First-principles data

cubic BN (F-43m) with Be/(Be+B) = 3.12% (2.7×10²¹ cm⁻³) (periodically repeated neutral dopants, lattice constants fixed at the undoped r2SCAN values, no SOC) was studied in LAK on r2SCAN geometries (remark: not checked against measurements), where its energy of the VBM above the Fermi level for the undoped host at the same hole concentration, assuming rigid bands equals 0.327 eV and its rigid-band DOS at E_F of the host at the same p-type carrier concentration equals 1.2e+22 per eV per cm³.
Te-site-doped CdTe (F-43m) with 9.0×10²⁰ As atoms per cm³ (6.25% of that sublattice) (ordered neutral dopants, r2SCAN+rVV10 lattice parameters of the pristine host, spin-orbit coupling neglected) was studied in TASK on r2SCAN geometries (remark: not checked against measurements), where its energy of the VBM above the Fermi level for the undoped host at the same hole concentration, assuming rigid bands equals 0.199 eV and its rigid-band DOS at E_F of the host at the same p-type carrier concentration equals 7.1e+21 per eV per cm³.
Within TASK on r2SCAN geometries, cubic BN (F-43m) with Be/(Be+B) = 6.25% (5.3×10²¹ cm⁻³) (periodically repeated neutral dopants, lattice constants fixed at the undoped r2SCAN values, no SOC) (remark: not checked against measurements) is found to have an energy of the VBM above the Fermi level for the undoped host at the same hole concentration, assuming rigid bands of 0.521 eV and a rigid-band DOS at E_F of the host at the same p-type carrier concentration of 1.6e+22 per eV per cm³.
Within HSE06 on r2SCAN geometries, GaP (F-43m) at 6.25% Be occupancy of the Ga site (1.5×10²¹ Be atoms per cm³) (periodically repeated neutral dopants, lattice constants fixed at the undoped r2SCAN values, no SOC) (remark: not checked against measurements) is found to have a hole Fermi energy measured down from the top of the valence band of 0.339 eV and an E_C − E_F of 2.574 eV.
Within r²SCAN, ZnTe (F-43m) at 6.25% Li occupancy of the Zn site (1.1×10²¹ Li atoms per cm³) (ordered neutral dopants, r2SCAN+rVV10 lattice parameters of the pristine host, spin-orbit coupling neglected) (remark: not checked against measurements) is found to have a valence band maximum relative to the Fermi level in the undoped crystal with the same hole density and a uniform neutralising background of 0.250 eV.
Within HSE06 on r2SCAN geometries, Al-site-doped AlP (F-43m) with 7.6×10²⁰ Be atoms per cm³ (3.12% of that sublattice) (periodically repeated neutral dopants, lattice constants fixed at the undoped r2SCAN values, no SOC) (remark: not checked against measurements) is found to have an energy of the VBM above the Fermi level for the undoped host at the same hole concentration, assuming rigid bands of 0.134 eV and a rigid-band DOS at E_F of the host at the same p-type carrier concentration of 8.2e+21 per eV per cm³.
Within HSE06 on r2SCAN geometries, GaP (F-43m) at 6.25% Mg occupancy of the Ga site (1.5×10²¹ Mg atoms per cm³) (periodically repeated neutral dopants, lattice constants fixed at the undoped r2SCAN values, no SOC) (remark: not checked against measurements) is found to have a hole Fermi energy measured down from the top of the valence band of 0.304 eV and an E_C − E_F of 2.550 eV.
GaAlAs2 (P-4m2) with C on 6.25% of the As sites (1.4×10²¹ cm⁻³) (ordered alloy, periodic array of neutral dopants, at the undoped r2SCAN lattice, no spin-orbit coupling) was studied in HSE06 on r2SCAN geometries (remark: not checked against measurements), where its energy of the VBM above the Fermi level for the undoped host at the same hole concentration, assuming rigid bands equals 0.292 eV and its rigid-band DOS at E_F of the host at the same p-type carrier concentration equals 7.4e+21 per eV per cm³.
Within r²SCAN, Al-site-doped AlSb (F-43m) with 2.7×10²⁰ Mg atoms per cm³ (1.56% of that sublattice) (ordered neutral dopants, r2SCAN+rVV10 lattice parameters of the pristine host, spin-orbit coupling neglected) (remark: not checked against measurements) is found to have a hole Fermi energy measured down from the top of the valence band of 0.105 eV and an E_C − E_F of 1.552 eV.
BAs (F-43m) with Si on 1.56% of the As sites (5.7×10²⁰ cm⁻³) (periodic array of neutral dopants, at the undoped r2SCAN lattice, no spin-orbit coupling) was studied in HSE06 on r2SCAN geometries (remark: not checked against measurements), where its hole Fermi energy measured down from the top of the valence band equals 0.247 eV and its E_C − E_F equals 2.008 eV.
Within HSE06 on r2SCAN geometries, As-site-doped InAs (F-43m) with 5.6×10²⁰ Sn atoms per cm³ (3.12% of that sublattice) (ordered neutral dopants, r2SCAN+rVV10 lattice parameters of the pristine host, spin-orbit coupling neglected) (remark: not checked against measurements) is found to have an energy of the VBM above the Fermi level for the undoped host at the same hole concentration, assuming rigid bands of 0.190 eV and a rigid-band DOS at E_F of the host at the same p-type carrier concentration of 4.5e+21 per eV per cm³.
Within TASK on r2SCAN geometries, Si (Fd-3m) doped with 0.781 at.% substitutional Be (3.9×10²⁰ cm⁻³) (periodically repeated neutral dopants, lattice constants fixed at the undoped r2SCAN values, no SOC) (remark: not checked against measurements) is found to have an energy of the VBM above the Fermi level for the undoped host at the same hole concentration, assuming rigid bands of 0.290 eV and a rigid-band DOS at E_F of the host at the same p-type carrier concentration of 4.2e+21 per eV per cm³.
2H-WS2 (space group P63/mmc) with Sb replacing 1% of the S atoms (3.7×10²⁰ cm⁻³) (layered bulk, neutral dopants in a periodic supercell, undoped r2SCAN+rVV10 lattice parameters, without SOC) was studied in r2SCAN on r2SCAN+rVV10 geometries (remark: not checked against measurements), where its energy of the VBM above the Fermi level for the undoped host at the same hole concentration, assuming rigid bands equals 0.268 eV and its rigid-band DOS at E_F of the host at the same p-type carrier concentration equals 2.1e+21 per eV per cm³.
SiGe (F-43m) at 6.25% Mg occupancy of the Ge site (1.5×10²¹ Mg atoms per cm³) (ordered-alloy model without spin-orbit coupling, periodic arrangement of neutral dopant atoms, undoped bulk r2SCAN cell dimensions) was studied in r²SCAN (remark: not checked against measurements), where its valence band maximum relative to the Fermi level in the undoped crystal with the same hole density and a uniform neutralising background equals 0.668 eV.